DFT results

| compound | space group | system | theory | remark | highest zone-center phonon frequency [cm⁻¹] |
|---|---|---|---|---|---|
| AuPbAs | P3m1 | - | DFT (r2SCAN) | without LO-TO splitting | 160 |
| GaAl3BAs5 | R3m | -0.75% biaxial strain in the (0001) plane | DFT (r2SCAN) | without LO-TO splitting | 642 |
| SrHg2Ge2 | I4/mmm | lattice parameters set to SrHg2In2 values | DFT (PBEsol) | without LO-TO splitting | 114 |
| ordered Sc0.25Al0.75N | Amm2 | P = 10 GPa | DFT (r2SCAN) | without LO-TO splitting | 780 |
| ordered AlAs0.2Sb0.8 | R3m | P = 6 GPa | DFT (r2SCAN) | without LO-TO splitting | 393 |
| Sc4As3S | Cmmm | +1% biaxial strain in the (001) plane | hybrid DFT (HSE06) | without LO-TO splitting | 288 |
| BaPbC4N4S4 | C2 | - | hybrid DFT (HSE06) | without LO-TO splitting | 2146 |
| Ti3Pt3Ge2C | I-4m2 | - | DFT (PBEsol) | without LO-TO splitting | 333 |
| BeCd4Se3Te2 | Imm2 | at 3 GPa | PET-OMat-S (machine-learned potential) | without LO-TO splitting | 449 |
| VRuIr6 | P4/mmm | - | DFT (PBEsol) | without LO-TO splitting | 234 |
| BaCu2P2 | I4/mmm | - | DFT (PBEsol) | without LO-TO splitting | 291 |
| NiPtAl2 | I-4m2 | - | hybrid DFT (HSE06) | without LO-TO splitting | 371 |
| ScZr2MgN | P4/mmm | lattice parameters set to ScZr2ZnN values | hybrid DFT (HSE06) | without LO-TO splitting | 591 |
| CsSnGaF6 | P1 | -3.6% axial strain in the [001] direction | DFT (r2SCAN) | doubtful; without LO-TO splitting | 572 |
| Mg2CdHgSe4 | Pm | (100)-plane biaxial strain: +1.5% | DFT (PBEsol) | without LO-TO splitting | 286 |
| Gd3AlC | Pm-3m | -3.6% biaxial (001) strain at constant perpendicular cell length | SevenNet-0 (machine-learned potential) | without LO-TO splitting | 519 |